elementary step Al(C2H5)2* + NiCl2* → Al(C2H5)2Cl* + NiCl* on Al/Ni-terminated NiAl(110)
functional: r2SCAN+rVV10//rev-vdW-DF2
remark: this method puts whole depositions too far uphill
reaction energy (each species adsorbed separately): 0.06 eV

wurtzite Al0.75Sc0.25N with B on 2.08% of the cation sites, stress-free, one quasi-random Al35Sc12BN48 cell
functional: r2SCAN+rVV10
longitudinal sound speed along c at open circuit: 9.36 km/s